DFT results

WC run on LuNi4Au (F-43m) (remark: doubtful: it includes the strain energy of another functional's geometry) finished: formation energy = -0.4 eV/atom
HSEsol run on NiAlGe (F-43m), under uniaxial strain of +1.6% in the [110] direction finished: lowest optical phonon at the zone centre (negative if imaginary) = 209.7 cm⁻¹
rVV10 run on Nb2O2I3Br (P1) finished: volume = 26 Å³/atom
r2SCAN run on MoPd4 (R-3m), biaxially strained by -1.5% in the (0001) plane finished: density of states within about 0.2 eV of the Fermi level = 1.223 states/eV per atom, energy relative to the unstrained cell = 8.998 meV/atom, mean in-plane stress, positive in tension = -6.751 GPa
N12 run on Li2HgSiS3Se (Cm) finished: mean electronic relative permittivity = 5.623, long-wavelength refractive index (mean over directions) = 2.371
HSE06 run on BaRhCoP2 (I-4m2) finished: density of states within about 0.2 eV of the Fermi level = 0.390 states/eV per atom, shear modulus (Hill average) = 65.11 GPa, Young's modulus (Hill average) = 160.6 GPa, elastic constant C11 = 213.6 GPa, elastic constant C12 = 73.26 GPa, elastic constant C13 = 55.51 GPa
PBEsol run on ZrIrRhNi (Pmmm) (remark: without LO-TO splitting) finished: highest zone-center phonon frequency = 231 cm-1
HSE12 run on ScGe (P2_1/m) finished: theoretical band gap = 0.0 eV